Ba4In2Te2S5 (space group P4/mbm, no. 127) | r²SCAN+rVV10 shifted to the HSE06 gap | threshold energy for direct absorption of 1 per micrometer: 3.28 eV | theoretical offset of the absorption onset above the band gap: 0.38 eV | threshold energy for direct absorption of 10 per micrometer: 3.52 eV | direct-transition absorption coefficient α(589 nm): 0.00 per μm | ideal solar cell efficiency for a 0.5 μm thick absorber with direct absorption only: 2.4 %
C10H32CuN2O14P4 (space group P-1, no. 2) | r²SCAN+rVV10 shifted to the HSE06 gap | threshold energy for direct absorption of 1 per micrometer: 5.36 eV | theoretical offset of the absorption onset above the band gap: 0.60 eV | threshold energy for direct absorption of 10 per micrometer: 6.38 eV | direct-transition absorption coefficient α(589 nm): 0.00 per μm | ideal solar cell efficiency for a 0.5 μm thick absorber with direct absorption only: 0.0 %
KTl2F8 (space group C2/m, no. 12) | r²SCAN shifted to the HSE06 gap | threshold energy for direct absorption of 1 per micrometer: 3.40 eV | theoretical offset of the absorption onset above the band gap: 0.19 eV | threshold energy for direct absorption of 10 per micrometer: 3.80 eV | direct-transition absorption coefficient α(589 nm): 0.00 per μm | ideal solar cell efficiency for a 0.5 μm thick absorber with direct absorption only: 1.7 %
CaSn2F11 (space group Ibam, no. 72) | r²SCAN shifted to the HSE06 gap | threshold energy for direct absorption of 1 per micrometer: 4.95 eV | theoretical offset of the absorption onset above the band gap: 0.47 eV | threshold energy for direct absorption of 10 per micrometer: 6.77 eV | direct-transition absorption coefficient α(589 nm): 0.00 per μm | ideal solar cell efficiency for a 0.5 μm thick absorber with direct absorption only: 0.0 %
C5H5N9O6 (space group P-1) | r²SCAN+rVV10 shifted to the HSE06 gap | threshold energy for direct absorption of 1 per micrometer: 3.65 eV | theoretical offset of the absorption onset above the band gap: 0.01 eV | threshold energy for direct absorption of 10 per micrometer: 3.71 eV | direct-transition absorption coefficient α(589 nm): 0.00 per μm | ideal solar cell efficiency for a 0.5 μm thick absorber with direct absorption only: 0.7 %
KEuP4O12 (space group P21/c, no. 14) | r²SCAN shifted to the HSE06 gap | threshold energy for direct absorption of 1 per micrometer: 3.73 eV | theoretical offset of the absorption onset above the band gap: 0.00 eV | threshold energy for direct absorption of 10 per micrometer: 9.82 eV | direct-transition absorption coefficient α(589 nm): 0.00 per μm | ideal solar cell efficiency for a 0.5 μm thick absorber with direct absorption only: 0.4 %
C20H32O2Si4 (space group P-1) | r²SCAN+rVV10 shifted to the HSE06 gap | threshold energy for direct absorption of 1 per micrometer: 5.01 eV | theoretical offset of the absorption onset above the band gap: 0.13 eV | threshold energy for direct absorption of 10 per micrometer: 5.36 eV | direct-transition absorption coefficient α(589 nm): 0.00 per μm | ideal solar cell efficiency for a 0.5 μm thick absorber with direct absorption only: 0.0 %
KTaV2O8 (space group Pnma, no. 62) | r²SCAN shifted to the HSE06 gap | threshold energy for direct absorption of 1 per micrometer: 4.36 eV | theoretical offset of the absorption onset above the band gap: 0.10 eV | threshold energy for direct absorption of 10 per micrometer: 4.58 eV | direct-transition absorption coefficient α(589 nm): 0.00 per μm | ideal solar cell efficiency for a 0.5 μm thick absorber with direct absorption only: 0.0 %
Ag2Nb4O11 (space group R3c, no. 161) | r²SCAN shifted to the HSE06 gap | threshold energy for direct absorption of 1 per micrometer: 3.88 eV | theoretical offset of the absorption onset above the band gap: 0.05 eV | threshold energy for direct absorption of 10 per micrometer: 4.00 eV | direct-transition absorption coefficient α(589 nm): 0.00 per μm | ideal solar cell efficiency for a 0.5 μm thick absorber with direct absorption only: 0.1 %
Ba2Ni(OH)6 (space group P21/c, no. 14) | r²SCAN+U shifted to the HSE06 gap | threshold energy for direct absorption of 1 per micrometer: 5.32 eV | theoretical offset of the absorption onset above the band gap: 0.07 eV | threshold energy for direct absorption of 10 per micrometer: 6.17 eV | direct-transition absorption coefficient α(589 nm): 0.00 per μm | ideal solar cell efficiency for a 0.5 μm thick absorber with direct absorption only: 0.0 %
PbAl2GeO6 (space group C2/c, no. 15) | r²SCAN shifted to the HSE06 gap | threshold energy for direct absorption of 1 per micrometer: 5.18 eV | theoretical offset of the absorption onset above the band gap: 0.07 eV | threshold energy for direct absorption of 10 per micrometer: 5.55 eV | direct-transition absorption coefficient α(589 nm): 0.00 per μm | ideal solar cell efficiency for a 0.5 μm thick absorber with direct absorption only: 0.0 %
C5H5CoN2S2 (space group P21/c, no. 14) | r²SCAN+rVV10 shifted to the HSE06 gap | threshold energy for direct absorption of 1 per micrometer: 2.97 eV | theoretical offset of the absorption onset above the band gap: 0.12 eV | threshold energy for direct absorption of 10 per micrometer: 3.08 eV | direct-transition absorption coefficient α(589 nm): 0.00 per μm | ideal solar cell efficiency for a 0.5 μm thick absorber with direct absorption only: 4.6 %
Rb2TlMg2Br7 (space group I4/mmm, no. 139) | r²SCAN shifted to the HSE06 gap + spin-orbit coupling | threshold energy for direct absorption of 1 per micrometer: 4.45 eV | theoretical offset of the absorption onset above the band gap: 0.06 eV | threshold energy for direct absorption of 10 per micrometer: 4.85 eV | direct-transition absorption coefficient α(589 nm): 0.00 per μm | ideal solar cell efficiency for a 0.5 μm thick absorber with direct absorption only: 0.0 %
Mg3PtO2(BO3)2 (space group C2/m, no. 12) | r²SCAN shifted to the HSE06 gap | threshold energy for direct absorption of 1 per micrometer: 4.56 eV | theoretical offset of the absorption onset above the band gap: 0.46 eV | threshold energy for direct absorption of 10 per micrometer: 4.63 eV | direct-transition absorption coefficient α(589 nm): 0.00 per μm | ideal solar cell efficiency for a 0.5 μm thick absorber with direct absorption only: 0.0 %
C8H8Br2CdN2S2 (space group P-1, no. 2) | r²SCAN+rVV10 shifted to the HSE06 gap | threshold energy for direct absorption of 1 per micrometer: 3.83 eV | theoretical offset of the absorption onset above the band gap: 0.06 eV | threshold energy for direct absorption of 10 per micrometer: 4.40 eV | direct-transition absorption coefficient α(589 nm): 0.00 per μm | ideal solar cell efficiency for a 0.5 μm thick absorber with direct absorption only: 0.2 %
Ba4AlSbO8 (space group Cmmm, no. 65) | r²SCAN shifted to the HSE06 gap | threshold energy for direct absorption of 1 per micrometer: 4.66 eV | theoretical offset of the absorption onset above the band gap: 0.23 eV | threshold energy for direct absorption of 10 per micrometer: 5.29 eV | direct-transition absorption coefficient α(589 nm): 0.00 per μm | ideal solar cell efficiency for a 0.5 μm thick absorber with direct absorption only: 0.0 %
C26H20CoN10S2 (space group C2/m, no. 12) | r²SCAN+rVV10 shifted to the HSE06 gap | threshold energy for direct absorption of 1 per micrometer: 4.36 eV | theoretical offset of the absorption onset above the band gap: 0.74 eV | threshold energy for direct absorption of 10 per micrometer: 4.65 eV | direct-transition absorption coefficient α(589 nm): 0.00 per μm | ideal solar cell efficiency for a 0.5 μm thick absorber with direct absorption only: 0.0 %
CaAlSiN3 (space group P21) | r²SCAN shifted to the HSE06 gap | threshold energy for direct absorption of 1 per micrometer: 5.21 eV | theoretical offset of the absorption onset above the band gap: 0.47 eV | threshold energy for direct absorption of 10 per micrometer: 5.84 eV | direct-transition absorption coefficient α(589 nm): 0.00 per μm | ideal solar cell efficiency for a 0.5 μm thick absorber with direct absorption only: 0.0 %
TlH2AsO4 (space group Fdd2, no. 43) | r²SCAN shifted to the HSE06 gap | threshold energy for direct absorption of 1 per micrometer: 5.51 eV | theoretical offset of the absorption onset above the band gap: 0.09 eV | threshold energy for direct absorption of 10 per micrometer: 5.51 eV | direct-transition absorption coefficient α(589 nm): 0.00 per μm | ideal solar cell efficiency for a 0.5 μm thick absorber with direct absorption only: 0.0 %
CuC12N4H8Br2 (space group P-1, no. 2) | r²SCAN+rVV10 shifted to the HSE06 gap | threshold energy for direct absorption of 1 per micrometer: 3.48 eV | theoretical offset of the absorption onset above the band gap: 0.50 eV | threshold energy for direct absorption of 10 per micrometer: 4.30 eV | direct-transition absorption coefficient α(589 nm): 0.00 per μm | ideal solar cell efficiency for a 0.5 μm thick absorber with direct absorption only: 1.2 %
FrEuI3 (space group Cmcm) | r²SCAN+rVV10 shifted to the HSE06 gap | threshold energy for direct absorption of 1 per micrometer: 3.23 eV | theoretical offset of the absorption onset above the band gap: 0.07 eV | threshold energy for direct absorption of 10 per micrometer: 6.73 eV | direct-transition absorption coefficient α(589 nm): 0.00 per μm | ideal solar cell efficiency for a 0.5 μm thick absorber with direct absorption only: 2.6 %
Cs2(AsF6)F2 (space group C2/m, no. 12) | r²SCAN shifted to the HSE06 gap | threshold energy for direct absorption of 1 per micrometer: 4.50 eV | theoretical offset of the absorption onset above the band gap: 0.11 eV | threshold energy for direct absorption of 10 per micrometer: 5.08 eV | direct-transition absorption coefficient α(589 nm): 0.00 per μm | ideal solar cell efficiency for a 0.5 μm thick absorber with direct absorption only: 0.0 %
K4H3Cl (space group Cmmm, no. 65) | r²SCAN+rVV10 shifted to the HSE06 gap | threshold energy for direct absorption of 1 per micrometer: 4.77 eV | theoretical offset of the absorption onset above the band gap: 0.02 eV | threshold energy for direct absorption of 10 per micrometer: 5.04 eV | direct-transition absorption coefficient α(589 nm): 0.00 per μm | ideal solar cell efficiency for a 0.5 μm thick absorber with direct absorption only: 0.0 %
MgSc2S4 (space group Pnma) | r²SCAN shifted to the HSE06 gap | threshold energy for direct absorption of 1 per micrometer: 3.19 eV | theoretical offset of the absorption onset above the band gap: 0.40 eV | threshold energy for direct absorption of 10 per micrometer: 3.46 eV | direct-transition absorption coefficient α(589 nm): 0.00 per μm | ideal solar cell efficiency for a 0.5 μm thick absorber with direct absorption only: 3.3 %